First-principles data

Crystal  Symmetry  System  Theory  Remark  Result
Re_2 adsorbed on the (2×1) O/Mo(110) surface with 0.50 ML O in triply coordinated sites  -  lowest form found, including any reaction with the surface  RPBE  the same calculation in r2SCAN+rVV10 missed its lab check; it reacts with the surface, and a lower structure may well be missing  per-atom dissociation energy of the supported cluster into isolated adatoms 1.10 eV; ΔE per atom relative to bulk metal 1.68 eV; E_b = (E_slab + n E_atom − E_cluster/slab)/n 5.36 eV
Si44O66 model of amorphous SiOₓ with x = 1.5  -  one Ar atom, at one cell's lowest site, centred 3.36 Å from the nearest atom of the undisturbed glass, closest contact Ar to O 3.38 Å, at rest  r2SCAN+rVV10  the glass is a bond-switching model  highest harmonic vibrational wavenumber of the guest in the rigid glass 60 cm^-1; 2nd highest harmonic eigenfrequency of the guest with the glass immobilised 40 cm^-1; 3rd largest harmonic wavenumber of the guest species with the host immobilized 30 cm^-1
interstitial H near the interface of Al2O3 on cation-terminated In0.5Ga0.5As(001)  -  0.6 Å into the amorphous Al2O3 from interface 1, the upper cation-terminated (001) face of In0.5Ga0.5As against Al2O3, bonded to 1 O at charge +1, bonded to 1 O at charge -1  HSE  one site in one model; one charge is only metastable; includes a wider rearrangement of the stack; the H stays a proton, with its electrons on the stack's own atoms; this method missed its lab check; includes rebonding  ΔQ = (Σ m_i ΔR_i²)^½ between charge states +1 and -1 12.8 amu^½ Å
Ni on Al sites at the coincidence-matched interface of N-terminated wurtzite AlN(000-1) with NiAl(110)  -  substituting on the most compressed Al site, one antisite atom per 0.93 nm², matched at 8:11 surface cells, rotated by 12.4°, AlN strained by 3.7% and -2.7%  r²SCAN  not checked against measurements; an idealized interface, with no sites tried inside the AlN  E_seg vs. substitutional solute in bulk NiAl (E_seg < 0: segregation favored) 0.25 eV
wurtzite AlN  -  W at the Al position (W_Al), net spin 0 μB at charge +3 and 1 μB at charge +2  HISS  such values missed their lab check  E(q = +3, R_eq of q = +2) − E(q = +3, R_eq of q = +3) 0.91 eV; Huang–Rhys S of the final charge state +3 after a vertical transition at the geometry of charge state +2 15; energy of the effective phonon mode at charge +3, 1D configuration coordinate for the +3/+2 transition 53 meV; E(q = +2, R_eq of q = +3) − E(q = +2, R_eq of q = +2) 0.88 eV; Huang–Rhys S of the final charge state +2 after a vertical transition at the geometry of charge state +3 15; energy of the effective phonon mode at charge +2, 1D configuration coordinate for the +3/+2 transition 50 meV
α-cristobalite SiO2(101) with 4.9 single silanols per nm²  -  Y atom (bonded to 15 C, and to O of the surface) of intact adsorbed Y(EtCp)3, coverage 0.61 per nm²  r2SCAN ΔSCF on r2SCAN+rVV10 geometries  not checked against measurements; less sure for a transition metal in a compound  core-level Y 3d5/2 binding-energy shift (relative to Y bonded to 15 C in gaseous Y(EtCp)3) -0.25 eV; initial-state part of the Y 3d5/2 shift (relative to Y bonded to 15 C in gaseous Y(EtCp)3) 0.30 eV; final-state (screening) part of the Y 3d5/2 shift (relative to Y bonded to 15 C in gaseous Y(EtCp)3) -0.55 eV
diamond cubic Si  -  N–Sn defect pair (N_Si–Sn_Si), net spin 1 μB at charge 0 and 0 μB at charge -1  HSE  such energies were too low in their lab check  vertical absorption energy for exciting an electron from the defect at charge -1 to the conduction band 0.46 eV; E_em^vert (h⁺ capture, initial q = -1) 0.68 eV
amorphous oxide with a metal composition of In:Ga:Zn = 1:3:6  -  O atom (bonded to 1 In, 1 Ga and 2 Zn at 1.91 to 2.24 Å), defect-free, quenched sample 5  r²SCAN  such values missed their lab check; a learned potential made the glass  ¹⁷O QCC (C_Q) -3.99 MHz; electric field gradient asymmetry parameter 0.64
cubic AlRh  Pm-3m, no. 221  vacancy-mediated migration of Ti, on Rh's site, paired with a vacancy of Rh  optB86b-vdW on r2SCAN geometries  not checked against measurements  impurity–vacancy binding energy (positive if attractive) 0.15 eV
GaAlAs2:Si (P-4m2, 12.5% of Al sites, [Si] = 1.4×10²¹ cm⁻³)  -  ordered alloy, periodic array of neutral dopants, at the undoped r2SCAN lattice, no spin-orbit coupling  HSE06 on r2SCAN geometries  this method missed its lab check  absorption-edge blueshift of the pristine host in the rigid-band approximation (RBA) at equivalent electron doping 0.486 eV; electron optical mass (pristine host, rigid-band model, same carrier concentration) 0.356 m₀; bare plasma frequency ω_p of the pristine host under rigid-band n-type doping to the same carrier density 2.30 eV
Si–C bond breaking by HF2⁻ ions in aqueous solution for SiF3–CH2Cl, a cluster model of an unexposed or plasma-treated low-k dielectric film  -  3 further explicit waters, etchant at 1 mol/L, associative path  LC-ωPBE-D3(BJ)/SMD//B3LYP-D4  this method missed its lab check  ΔG_RC relative to isolated reactants (T = 25 °C) 29.1 kJ/mol; G(first intermediate, adduct) − G(separated reactants) at 25 °C -8.8 kJ/mol; ΔG(TS2, Si–F formation + H transfer) vs. separated reactants at 25 °C 13.6 kJ/mol; G_rel of intermediate 2 (adduct, 25 °C, reference: reactants at infinite separation) 0.6 kJ/mol; Gibbs energy of the third transition state relative to the separated reactants (Si-C breaks and 2 H transfers, 25 °C) 84.9 kJ/mol; relative Gibbs energy of the post-reaction complex (25 °C, separated reactants as zero) -136.8 kJ/mol
tetragonal Al3Nb  I4/mmm, no. 139  vacancy-mediated migration of Co, on Al's site, paired with a vacancy of Al  optB86b-vdW on r2SCAN geometries  not checked against measurements  impurity–vacancy binding energy (positive if attractive) -0.11 eV
amorphous Ga-Zn oxide (Ga:Zn = 2:1)  -  O atom (bonded to 2 Ga and 2 Zn at 1.88 to 2.26 Å), defect-free, quenched sample 6  HSE06 on r2SCAN geometries  such values missed their lab check; a learned potential made the glass  ¹⁷O QCC (C_Q) 2.53 MHz
reaction MoCp2* + H* → Mo(Cp)* + CpH* on Si-terminated hexagonal MoSi2(10-11)  -  -  harmonic transition-state theory on RPBE//rev-vdW-DF2  the path may rise further; only an estimate, as no saddle converged  base-10 logarithm of the per-site reverse rate constant in s⁻¹ at 300 °C and unit coverages -6.6
alpha-Al2O3  R-3c, no. 167  Ca–N defect pair (Ca_Al–N_O), charge -1, spin 1/2, about C1 symmetry, nucleus: N with 3 Al at 1.86 to 1.96 Å and 1 Ca at 2.31 Å, part of the defect and with the most spin  HSE  -  N_p↑ − N_p↓ in the atom's PAW sphere 0.542 electrons
CH2CH2I adsorbed on Rh(111) precovered with 3.0 CH2CHCH2 per nm²  -  1.01 nm² cell  optB88-vdW//rev-vdW-DF2  the same calculation in rev-vdW-DF2 missed its lab check on clean surfaces; the layer rearranges into a higher form than its reference, and a lower one may exist; an adsorbed state may be short-lived  formation energy referenced to gas-phase CH4, HI and H2 1.08 eV
zinc-blende SiC (3C, F-43m) with 6.25% Tl substitution on the Si sublattice (3.0×10²¹ dopants/cm³)  -  periodic array of neutral dopants, at the undoped r2SCAN lattice, no spin-orbit coupling  TASK on r2SCAN geometries  not checked against measurements; its carriers are neither clearly free nor bound  CBM shift upon doping, with host-core alignment 0.341 eV; Bloch character retained by the conduction band edge 88 %; percentage contribution of thallium to the conduction band minimum (CBM) 6.4 %
amorphous In-Zn oxide (In:Zn = 1:1)  -  O atom (bonded to 1 In and 3 Zn; 2.40 Å from the defect) at an O vacancy (charge 0; the missing O was bonded to 2 In and 2 Zn; nearest metals In at 1.4 Å, Zn at 1.7 Å, In at 2.6 Å, Zn at 2.7 Å and Zn at 3.0 Å)  LAK on r2SCAN geometries  such values missed their lab check; a learned potential made the glass; it may ionize in a larger cell  ¹⁷O QCC (C_Q) 1.19 MHz
amorphous-phase LaAlO3  -  reaction La-O + HBr → La-Br + H-O of one molecule with one La-O bond, at one 2.45 Å bond picked for a low transition state, with the attacked La bonded to 7 O, and the leaving O to 1 Al and 2 La at angles of 96° and 122° to the bond  r2SCAN on r2SCAN+rVV10 geometries  the same calculation in r2SCAN+rVV10 missed its lab check on reaction energies; a learned potential made the glass; other bonds change too; the search is unsure in glasses with a metal; the molecule falls apart with no barrier; the attacked bond doesn't fully break; includes a lasting rearrangement of the glass  energy of the product minus that of the free molecule plus the empty glass -0.58 eV
adsorbed methanol (MeOH) on the bare (100) facet of TiC  -  coverage 0.82 per nm², intact  r2SCAN+rVV10  -  shortest bond from adsorbate O to surface Ti 2.25 angstrom; largest change in C-O bond length on adsorption 0.013 angstrom; largest change in O-H bond length on adsorption 0.007 angstrom; largest change in C-H bond length on adsorption -0.004 angstrom
reaction Ru(Me-amd)2(CO)2* → Ru(CH3NC(CH3)NCH2)(Me-amd)(CO)2* + H* on Ru(0001) precovered with 12.6 Si per nm²  -  1.59 nm² cell, Me-amd: N,N'-dimethylacetamidinate  harmonic transition-state theory on RPBE//rev-vdW-DF2  the surface itself rearranges; the layer rearranges into a higher form than its reference, and a lower one may exist; an adsorbed state may be short-lived; the layer has a lower arrangement that the search missed; the search may have missed a lower arrangement of the layer  base-10 logarithm of the per-site reverse rate constant in s⁻¹ at 300 °C and unit coverages 10.0
o-HfO2  Pca2_1, no. 29  Y–Y defect pair (Y_Hf–Y_Hf), charge -1, spin 1/2, about C1 symmetry, nucleus: Y with 8 O at 2.15 to 3.02 Å, part of the defect, 2.38 Å from the atom with the most spin  HSE  this charge is never the stable one; the electron may be partly the host's own; the isotropic part lacks core polarization  A_iso(⁸⁹Y) 1.31 MHz; anisotropic ⁸⁹Y hyperfine parameter b (A∥ = a + 2b) -0.54 MHz
NH2/NH-terminated β-Si3N4(0001) (6.0 NH2/nm², 6.0 NH/nm²)  -  etch step (*N)2(*NH)Sn(NH2) + HF(g) + H2O(g) → (*N)2(*NH)SnF + H2O(g) + NH3(g) (HF replacing NH2, with H2O as the proton's relay; Sn in place of the reacting Si atom), 1.50 nm² cell  r2SCAN+rVV10  a proton is already shared or passed in the adsorbed state  vibrational zero-point correction to ΔE‡ with respect to the pre-reaction adsorption complex -0.07 eV; ZPE correction to the coadsorption energy of both molecules before reaction 0.15 eV
the aqueous oxidation of the Ge-Si bond of Ge(SiH3)2(OH)-SiH3 (a cluster model of SiGe) by H2O2 with F⁻  -  3 further explicit waters, etchant at 1 mol/L, its parts already together, multistep oxidation  LC-ωPBE-D3(BJ)/SMD//B3LYP-D4  this method missed its lab check; the change with temperature is unreliable; ωB97M-V's barriers for Ge and SiGe are far above those from measured etch rates  log10 of the Eyring rate constant per bond (s⁻¹) at 80 °C and 1 M preassociated etchant -3.4